Calculated properties

* 4H-silicon carbide (space group P6<sub>3</sub>mc, hexagonal), Si-site vacancy paired with interstitial F (V<sub>Si</sub>–F<sub>i</sub>), 4H polytype, charge state -1, S = 1, hexagonal Si site, approximately Cs symmetry: PBEsol on HSE06 geometries summed spin population Σρ(C) 1.74 electrons, summed spin population Σρ(F) 0.10 electrons, summed spin population Σρ(Si) 0.16 electrons